CoPdAg2In (space group P3m1, #156); SCAN; magnetic moment 0.41 μB/atom